Calculated properties

GFN1-xTB (tight binding) predicts that PbGe9 (I-4m2) (+0.5% biaxial strain in the (100) plane) has an electronic density of states near the Fermi level (within about 0.2 eV) of 0.084 states/eV per atom, a strain energy of 0.415 meV per atom and a mean in-plane stress σ<sub>∥</sub> (positive = tensile) of 0.498 GPa. SCAN predicts that Fe<sub>2</sub>InS<sub>2</sub> (I4/mmm, tetragonal) has an electronic density of states near the Fermi level (within about 0.2 eV) of 0.327 states/eV per atom. rSCAN gives Cu<sub>3</sub>In<sub>4</sub>Sn (P4mm, tetragonal) (remark: doubtful) an electronic density of states near the Fermi level (within about 0.2 eV) of 0.328 states/eV per atom. LDA (VWN) predicts that L21 MnPd<sub>2</sub>In (+1% (001) biaxial strain) has an electronic density of states near the Fermi level (within about 0.2 eV) of 0.503 states/eV per atom, an average electron speed at the Fermi level of 6.527 10⁵ m/s, a spin polarisation of the electronic states near the Fermi level of -25.09 % and a largest on-site spin moment of 3.832 μB. In the lab, unstrained MnPd2In (cubic, Fm-3m) shows an ordered moment of 4.3 μB (for Mn, 4.2 K). r2SCAN predicts that CaTlSn<sub>4</sub> (Immm, orthorhombic) has an electronic density of states near the Fermi level (within about 0.2 eV) of 0.451 states/eV per atom. r2SCAN+SOC predicts that AuIn<sub>2</sub> (Fm-3m, cubic) (+1.5% uniaxial deformation along [111]) has an electronic density of states near the Fermi level (within about 0.2 eV) of 0.329 states/eV per atom, an average electron speed at the Fermi level of 11.47 10⁵ m/s, a strain energy of 0.346 meV per atom and a uniaxial stress σ (positive in tension) of 0.736 GPa. HSE06 gives Y4SbTe3S (Cm) (on the lattice of Sc4SbTe3S) an electronic density of states near the Fermi level (within about 0.2 eV) of 0.195 states/eV per atom. WC gives NbIrCoCu (F-43m, cubic) an electronic density of states near the Fermi level (within about 0.2 eV) of 0.361 states/eV per atom and an average electron speed at the Fermi level of 3.159 10⁵ m/s. WC gives Cu4InSn2Sb (I4/mmm) an electronic density of states near the Fermi level (within about 0.2 eV) of 0.442 states/eV per atom. r2SCAN-L predicts that Ir3AgCu2 (P3m1) has an electronic density of states near the Fermi level (within about 0.2 eV) of 0.839 states/eV per atom. SOGGA predicts that GeSiC (Ima2, orthorhombic) has an electronic density of states near the Fermi level (within about 0.2 eV) of 0.386 states/eV per atom. r2SCAN predicts that Sr<sub>3</sub>Ga<sub>2</sub>As<sub>4</sub> (C2/m, monoclinic) (+1% uniaxial deformation along [010]) has an electronic density of states near the Fermi level (within about 0.2 eV) of 0.054 states/eV per atom, a strain energy of 0.471 meV per atom and a uniaxial stress σ (positive in tension) of 0.688 GPa. PBEsol predicts that TaNb<sub>3</sub>As<sub>2</sub>P<sub>2</sub> (C2, monoclinic) (+4.5% (001) biaxial strain) has an electronic density of states near the Fermi level (within about 0.2 eV) of 0.192 states/eV per atom, a strain energy of 78.26 meV per atom and a mean in-plane stress σ<sub>∥</sub> (positive = tensile) of 15.66 GPa. PBEsol predicts that Lu<sub>4</sub>AsTe<sub>3</sub> (Cmmm, orthorhombic) (external pressure of 0.5 GPa) has an electronic density of states near the Fermi level (within about 0.2 eV) of 0.387 states/eV per atom. PBEsol gives TaGeW<sub>2</sub>Si<sub>2</sub> (Amm2, orthorhombic) (external pressure of 5 GPa) an electronic density of states near the Fermi level (within about 0.2 eV) of 0.568 states/eV per atom. r2SCAN predicts that Fe3Co4 (R3) has an electronic density of states near the Fermi level (within about 0.2 eV) of 0.765 states/eV per atom, a spin polarisation of the electronic states near the Fermi level of -65.95 % and a largest on-site spin moment of 2.895 μB.